Simulation summary

At the r2SCAN molecular dynamics level, a knocked-on fluorine atom in AlF3 (aluminium trifluoride) (176-atom α-AlF3 supercell at 0 K, 2-fold Al-coordinated recoil atom, kicked ≈3° from a bond, in towards the neighbour, 3° to the nearest bond, 124° off the c axis, b = 0.1 Å for the Al atom 1.8 Å ahead) (remark: the pseudopotentials are a few % off in the closest collision) shows a maximum PKA displacement at a recoil energy of 51.4 eV of 0.97 Å and a maximum PKA displacement at a recoil energy of 56.3 eV of 0.99 Å.